crystal & space group & case & method & remark & result \\
\hline
wurtzite GaN with 4.17% Mg and 4.17% Zr on the cation sublattice & - & fully relaxed, single Ga44Mg2Zr2N48 SQS & r2SCAN & not checked against measurements & lattice constant a 3.209 Å; lattice constant c 5.200 Å \\
amorphous HfO2 with 6.7 OH/nm² & - & 2,2,6,6-tetramethyl-3,5-heptanedione (enol) adsorbed, surface cell area 2.39 nm², p = 10 Pa & transition-state theory on HSE06-D3(BJ)//r2SCAN+rVV10 & not checked against measurements; one patch of a glass that a learned potential made & log10 of the equilibrium fractional coverage by the intact molecule, ignoring reactions (250 °C) 0.0 \\
the aqueous cleavage of the Ti-N bond of Ti(NH2)3-NHTi(NH2)3 (a cluster model of a nitrogen-rich nitride of Ti) by HO2⁻ (keeping its O-O bond) & - & 3 further explicit waters, etchant at 1 mol/L, direct path with no adduct & LC-ωPBE-D3(BJ)/SMD//B3LYP-D4 & this method missed its lab check; the change with temperature is unreliable; the metal has fewer neighbors than in many solids, so may react far more easily than its film; the metal may hold too few waters; ωB97M-V's barriers on metals are below measured ones; forms with a further bridge, which can be much lower, were left out & log10 of the Eyring rate per bond in s⁻¹ (80 °C, 1 mol/L of etchant) 6.8 \\
N adlayer on the Cu(111) surface & - & surface cell area 0.9 nm² & optB88-vdW//rev-vdW-DF2 & the surface itself rearranges; at best metastable in rev-vdW-DF2; may be far too high, as forms that rebuild the surface were set aside & mean formation energy per adsorbate (8.9 per nm², against N2(g)) 1.19 eV; mean formation energy per adsorbate (11.1 per nm², against N2(g)) 1.46 eV \\
gas-phase dissociation Co(allyl)⁺ → Co + allyl⁺ & - & - & ωB97M-V//ωB97X-D3(BJ) & not checked against measurements; spin-contaminated & dissociation energy at 0 K 3.38 eV \\
gaseous BrF5 & - & name: bromine pentafluoride & ωB97M-V//ωB97X-D3(BJ) & - & change in the cation's energy on relaxing from the neutral's geometry -0.55 eV; change in the anion's energy on relaxing from the neutral's geometry -2.21 eV \\
a-InGaO (In:Ga = 1:2) & - & In atom (with a share of the trapped electrons; neighbours O at 2.21, 2.32 and 2.37 Å; H at 2.26 Å; nearest metal Ga at 3.14 Å; 2.02 Å from the defect) at an O vacancy holding one H (charge -1; as H on metal; the missing O was bonded to 1 In and 3 Ga; nearest metals In at 2.0 Å, Ga at 2.1 Å, Ga at 2.2 Å, Ga at 2.4 Å and Ga at 3.2 Å) & r2SCAN & a learned potential made the glass; metals trap two of the electrons, and in HSE06 such forms are almost never as stable as charge +1 & gain of s electrons in the atom's sphere (relative to the same atom without the defect) 0.32 \\
CH3N(C)CH2CNCH3_ads on nickel (111) & - & - & r2SCAN+rVV10//rev-vdW-DF2 & the same calculation in rev-vdW-DF2 missed its lab check & formation energy (against CH4(g), NH3(g) and H2(g)) 5.78 eV \\
amorphous oxide with a metal composition of In:Ga:Zn = 1:3:2 & - & O atom (bonded to 1 In, 1 Ga and 1 Zn; 2.54 Å from the defect) at an O vacancy holding two H (charge +2; as one H on metal and a hydroxyl; the missing O was bonded to 2 In, 1 Ga and 1 Zn; nearest metals Ga at 1.7 Å, In at 2.2 Å, Zn at 2.6 Å, In at 2.7 Å and Ga at 3.7 Å) & LAK on r2SCAN geometries & such values missed their lab check; a learned potential made the glass & quadrupole coupling C_Q of ¹⁷O 4.69 MHz \\
gas-phase oxidative addition Ir(EtCp) + CH4 → IrH(EtCp)(CH3) & - & - & ωB97M-V//ωB97X-D3(BJ) & this method missed its lab check on activation energies; strong spin-orbit coupling is left out & transition-state enthalpy at 298 K (relative to the separated reactants, singlet path, step 2 of 2) -50.6 kJ/mol \\
Ru & No. 194 & substitutional Co & PBEsol on r2SCAN geometries & - & magnetic moment of Co 0.0 μB \\
beta-Ga2O3 & - & C interstitial defect, total magnetization (μB): 0 for q = +4, 1 for q = +3 & DD-r2SCAN & one charge is never the lowest (negative U); such values missed their lab check & relaxation energy (charge +4, from the geometry of charge +3) 2.40 eV; Huang Rhys factor (charge +4, from the geometry of charge +3) 52; effective phonon energy (charge +4, along the +4/+3 configuration coordinate) 44 meV; effective phonon energy (charge +3, along the +4/+3 configuration coordinate) 47 meV \\